First-principles data

With r2SCAN meta-GGA, we obtain for RhFr₂F₅ in P4/mmm (-2% biaxial strain in the (001) plane) a lowest optical phonon at the zone centre (negative if imaginary) of 46.05 cm⁻¹.
Calculations on CdBaF₄ in Cmc2₁ with PET-MAD-S 1.6 (machine-learned potential) yield a lowest optical phonon at the zone centre (negative if imaginary) of 61.03 cm⁻¹.
With HSE06 hybrid DFT, we obtain for Pb₃Ge₅ in Amm2 a lowest optical phonon at the zone centre (negative if imaginary) of 26.70 cm⁻¹.
With PET-OMAD-S (machine-learned potential), we obtain for Be₂BaPAs in I4mm a lowest optical phonon at the zone centre (negative if imaginary) of 91.30 cm⁻¹.
Calculations on bismuth sulfide bromide (BiSBr) in P2₁/m (-0.8% biaxial strain in the (100) plane) with r²SCAN+D3(BJ) yield a lowest optical phonon at the zone centre (negative if imaginary) of 39.59 cm⁻¹.
With MACE-MPA-0 (machine-learned potential), we obtain for PtWZr₆ in I4/mmm (on the lattice of Nb6WPt) a lowest optical phonon at the zone centre (negative if imaginary) of 105.1 cm⁻¹.
With r2SCAN meta-GGA, we obtain for Y2Fe2Ga in Immm a lowest optical phonon at the zone centre (negative if imaginary) of 106.9 cm⁻¹.
With PET-OMAD-S+D3(BJ) (machine-learned potential), we obtain for W₄Zn₃CdO₁₆ in P2 a lowest optical phonon at the zone centre (negative if imaginary) of 68.69 cm⁻¹.
Calculations on In₄HgAs₄Se in R3m with PET-MAD-S 1.6 (machine-learned potential) yield a lowest optical phonon at the zone centre (negative if imaginary) of 19.50 cm⁻¹, a mean lattice thermal conductivity at 300 K of 2.576 W/(m K), a lattice thermal conductivity across the c axis at 300 K of 3.266 W/(m K) and a mean lattice thermal conductivity at 300 K with a single isotope of each element of 2.581 W/(m K).
Calculations on Tl₂Al₂TeSe₃ in P3m1 with HSE06 hybrid DFT yield a lowest optical phonon at the zone centre (negative if imaginary) of 29.83 cm⁻¹.
With GGA-PBEsol, we obtain for CuRhZn₂ in P4mm a lowest optical phonon at the zone centre (negative if imaginary) of 137.4 cm⁻¹.
Calculations on B₂CTe in I4̄2d with SevenNet-l3i5 (machine-learned potential) (remark: doubtful: it relaxed to a cell whose proportions differ from the given one's by over 8%) yield a lowest optical phonon at the zone centre (negative if imaginary) of 165.8 cm⁻¹.
With GGA-PBEsol, we obtain for paramontroseite vanadium dioxide (-1% biaxial strain in the (001) plane) a lowest optical phonon at the zone centre (negative if imaginary) of 69.18 cm⁻¹.
Calculations on Ga₂Ag₂S₃Te in C2 with GGA-PBEsol yield a lowest optical phonon at the zone centre (negative if imaginary) of 23.00 cm⁻¹.
With GGA-PBEsol, we obtain for AlSr₂O₃H in I4mm (-1.5% biaxial strain in the (110) plane) a lowest optical phonon at the zone centre (negative if imaginary) of 129.3 cm⁻¹, a mean electronic relative permittivity of 3.911 and a long-wavelength refractive index (mean over directions) of 1.978.
With r²SCAN+rVV10, we obtain for TiMo₂Te₆ in C2/m (on the lattice of Zr2TiTe6) a lowest optical phonon at the zone centre (negative if imaginary) of -44.58 cm⁻¹.